the Bethe-Salpeter equation (on r²SCAN's bands, from G0W0's gap) run on SrTe3O8 (P4_2/m), gap: G0W0 finished: theoretical first bright exciton energy (based on the G0W0 gap) = 4.16 eV